DFT results

When a two-dimensional (2D) nanosheet of Pt₄Tl₂Bi₃Br₃ is calculated with GGA-PBE (remark: doubtful), the VBM depth below vacuum is 4.97 eV.